Calculated properties

1. barium strontium thorium oxide BaSrThO4 [Cmc21]: an optimally tuned hybrid (PBE-based) short-range HFX fraction α_SR (tuned) 25.2 %, Wannier function spread (tuning orbital) 1.52 Å²
2. SrMg2Br6 [R-3]: an optimally tuned hybrid (PBE-based) short-range HFX fraction α_SR (tuned) 47.8 %, Wannier function spread (tuning orbital) 1.79 Å²
3. BaLiSF [P4/nmm]: an optimally tuned hybrid (PBE-based) short-range HFX fraction α_SR (tuned) 35.8 %, Wannier function spread (tuning orbital) 2.52 Å²
4. Al3Na4Ge3O12Br sodalite: an optimally tuned hybrid (PBE-based) short-range HFX fraction α_SR (tuned) 59.5 %, Wannier function spread (tuning orbital) 1.69 Å²
5. AuHg2Te2F [P21]: an optimally tuned hybrid (PBE-based) short-range HFX fraction α_SR (tuned) 29.4 %, Wannier function spread (tuning orbital) 4.21 Å²
6. GaAlN2 [Pna21]: an optimally tuned hybrid (PBE-based) short-range HFX fraction α_SR (tuned) 26.6 %, Wannier function spread (tuning orbital) 1.39 Å²
7. rubidium gold carbide Rb3AuC4 [R-3m]: an optimally tuned hybrid (PBE-based) short-range HFX fraction α_SR (tuned) 35.7 %, Wannier function spread (tuning orbital) 2.74 Å²
8. Rb2TeS2 [Imm2]: an optimally tuned hybrid (PBE-based) short-range HFX fraction α_SR (tuned) 31.0 %, Wannier function spread (tuning orbital) 4.37 Å²